Computed values

Ga transport along the (11-21)/[1-100] symmetric tilt grain boundary in hexagonal close-packed Ru by RPBE (remark: the same calculation in r2SCAN missed its lab check) => Ga_Ru–V_Ru pair migration barrier along [1-100] 1.34 eV, Ga_Ru–V_Ru pair migration barrier along [11-2-6] 1.37 eV